Simulation summary

Compound	Case	Method	Remark	Most stable charge state for EF at the valence band maximum of monoclinic HfO2 [e]	Stable charge with the Fermi level at the CBM of monoclinic HfO2 [e]
La on Hf's site near the interface of monoclinic HfO2(001) on amorphous SiO2	0.9 Å into the monoclinic HfO2 from interface 2, at a site bonded to 7 O	TASK	one site in one model; shallow levels aren't counted	1	-1